formula, system, method, remark, result
complexation equilibrium [Cd(H2O)7]²⁺ + C3H2O4²⁻ ⇌ [Cd(C3H2O4)(H2O)6] + H2O in water, "ligand, in any protonation state: malonate", ωB97M-V/SMD//B3LYP-D4 with 12 explicit outer waters, this method missed its lab check; the method's mean absolute error on like measurements is 1.8 log units, log10 of the binding constant at 25 °C 1.8; standard Gibbs energy of reaction at 25 °C -10.0 kJ/mol
ligand exchange reaction [Co(H2O)6]²⁺ + C3H3NS → [Co(C3H3NS)(H2O)5]²⁺ + H2O in water, "ligand, in any protonation state: thiazole", r2SCAN-D4/SMD//B3LYP-D4 with no outer waters, the same calculation in ωB97M-V/SMD missed its lab check; the method's mean absolute error on like measurements is 8.8 log units, log10 of the binding constant at 25 °C 1.1
the aqueous equilibrium [Al(H2O)6]³⁺ + H2PO2⁻ ⇌ [Al(H2PO2)(H2O)5]²⁺ + H2O, "ligand, in any protonation state: hypophosphite", r2SCAN-D4/SMD//B3LYP-D4 with 12 explicit outer waters, the same calculation in ωB97M-V/SMD missed its lab check; the method's mean absolute error on like measurements is 1.9 log units, log10 of the binding constant at 25 °C 3.8
aqueous-phase conversion of [Fe(H2O)6]³⁺ to [Fe(C3H6NO3)(H2O)4]²⁺ by uptake of C3H6NO3⁻ and loss of 2 H2O, "ligand, in any protonation state: L-serinate", ωB97M-V/SMD//B3LYP-D4 with no outer waters, this method missed its lab check; the method's mean absolute error on like measurements is 8.1 log units, log10 of the binding constant at 25 °C 25.0; standard Gibbs energy of reaction at 25 °C -142.8 kJ/mol
the aqueous equilibrium [Ru(H2O)6]³⁺ + C5H5N ⇌ [Ru(C5H5N)(H2O)5]³⁺ + H2O, "ligand, in any protonation state: pyridine", r2SCAN-D4/SMD//B3LYP-D4 with 12 explicit outer waters, the same calculation in ωB97M-V/SMD missed its lab check; the method's mean absolute error on like measurements is 1.9 log units, log10 of the binding constant at 25 °C 8.9
reaction [Al(HO2)2(H2O)4]⁺ + HO2⁻ ⇌ [Al(HO2)3(H2O)3] + H2O in water, "ligand, in any protonation state: peroxide", ωB97M-V/SMD//B3LYP-D4 with 12 explicit outer waters plus a DLPNO-CCSD(T) correction found without them, the same calculation in ωB97M-V/SMD missed its lab check; the method's mean absolute error on like measurements is 2.3 log units, log10 of the binding constant at 25 °C 5.6
aqueous-phase ligand substitution [CoF2(H2O)4] + F⁻ → [CoF3(H2O)2]⁻ + 2 H2O, -, PBE0-D3(BJ)/SMD//B3LYP-D4 with no outer waters, the same calculation in ωB97M-V/SMD missed its lab check; the method's mean absolute error on like measurements is 8.8 log units, log10 of the binding constant at 25 °C 11.3
the aqueous equilibrium [Ni(C6H4O2)(H2O)4] + C6H4O2²⁻ ⇌ [Ni(C6H4O2)2(H2O)2]²⁻ + 2 H2O, "ligand, in any protonation state: catecholate", ωB97M-V/SMD//B3LYP-D4 with no outer waters, this method missed its lab check; the method's mean absolute error on like measurements is 8.1 log units; a structure keeps a stray imaginary mode, log10 of the binding constant at 25 °C 15.9; standard Gibbs energy of reaction at 25 °C -91.0 kJ/mol